{"formula": "the gas-phase dissociative ionization e⁻ + SiBr2I2 → SiBr2I⁺ + I + 2 e⁻", "xc": "B2GP-PLYP-D3(BJ)//ωB97X-D3(BJ)", "remark": "not checked against measurements", "E_th (thermochemical, 0 K) [eV]": 10.31}
{"formula": "dissociative electron attachment to gas-phase SiOF(OH) yielding SiF(OH)⁻ + O", "xc": "B2GP-PLYP-D3(BJ)//ωB97X-D3(BJ)", "remark": "not checked against measurements", "E_th (thermochemical, 0 K) [eV]": 5.57}
{"formula": "the gas-phase ion-pair formation e⁻ + AlH2(tBu) → AlH(tBu)⁺ + H⁻ + e⁻", "xc": "PBE0-D3(BJ)//ωB97X-D3(BJ)", "remark": "not checked against measurements", "E_th (thermochemical, 0 K) [eV]": 9.20}
{"formula": "F-atom loss on electron ionization of gaseous BF(OH2) (products: B(OH2)⁺ + F + 2 e⁻)", "xc": "r2SCAN-D4//ωB97X-D3(BJ)", "remark": "not checked against measurements; the neutral has a lower form", "E_th (thermochemical, 0 K) [eV]": 13.92}
{"formula": "gas-phase dissociative ionization e⁻ + GaH2(NEtMe) → GaH(NEtMe)⁺ + H + 2 e⁻", "xc": "CCSD(T)//ωB97X-D3(BJ)", "remark": "not checked against measurements", "E_th (thermochemical, 0 K) [eV]": 9.81}
{"formula": "the gas-phase ion-pair formation e⁻ + CoCl → Co⁺ + Cl⁻ + e⁻", "xc": "r2SCAN-D4//ωB97X-D3(BJ)", "remark": "not checked against measurements; the double hybrid and the other functionals disagree", "E_th (thermochemical, 0 K) [eV]": 8.37}
{"formula": "gas-phase dissociative ionization e⁻ + TeCl(NEtMe) → TeCl + NEtMe⁺ (rearranged) + 2 e⁻", "xc": "B2GP-PLYP-D3(BJ)//ωB97X-D3(BJ)", "remark": "not checked against measurements", "E_th (thermochemical, 0 K) [eV]": 7.17}
{"formula": "gas-phase electron-impact dissociative ionization SiCl3(SH) + e⁻ → SH⁺ + SiCl3 + 2e⁻", "xc": "PBE0-D3(BJ)//ωB97X-D3(BJ)", "remark": "not checked against measurements", "E_th (thermochemical, 0 K) [eV]": 14.06}
{"formula": "dissociative electron attachment to gas-phase InHF yielding InH⁻ + F", "xc": "CCSD(T)//ωB97X-D3(BJ)", "remark": "not checked against measurements", "E_th (thermochemical, 0 K) [eV]": 3.26}
{"formula": "gas-phase reaction e + CH2FBr → CHFBr + H⁺ + 2e", "xc": "CCSD(T)//ωB97X-D3(BJ)", "E_th (thermochemical, 0 K) [eV]": 17.83}
{"formula": "the gas-phase dissociative ionization e⁻ + Zn(CF3)2 → Zn(CF3) + CF3⁺ + 2 e⁻", "xc": "ωB97M-V//ωB97X-D3(BJ)", "remark": "not checked against measurements", "E_th (thermochemical, 0 K) [eV]": 12.02}
{"formula": "the gas-phase dissociative electron attachment e⁻ + AuMe(CO) → Au(CO) + CH3⁻", "xc": "PBE0-D3(BJ)//ωB97X-D3(BJ)", "remark": "not checked against measurements", "E_th (thermochemical, 0 K) [eV]": 3.47}